Computed values

crystal  case  functional  remark  transition-state destabilisation relative to the clean surface, both energies referenced to the gas (positive = less stable) [eV]
reaction Ru(Me-amd)2(CO)2* → Ru(Me-amd)2(CO)* + CO* on Ru(0001) precovered with 5.7 NH per nm²  1.59 nm² cell, Me-amd: N,N'-dimethylacetamidinate  rev-vdW-DF2  this method missed its lab check on clean surfaces' barriers; the clean surface was searched harder than the layer; it binds differently on the clean surface  1.33